First-principles data

| Crystal | System | Functional | Minimum Sn-W distance [Å] | net Bader charge of the Sn solute atom [e] | Expansion normal to the boundary relative to the clean boundary [Å] |
|---|---|---|---|---|---|
| Sn at the Σ3 (112)[1-10] symmetric tilt grain boundary (coherent twin) in bcc W | substitutional (W replaced), solute loading 1.36 atoms per nm² | DFT-r2SCAN | 2.75 | -0.07 | 0.03 |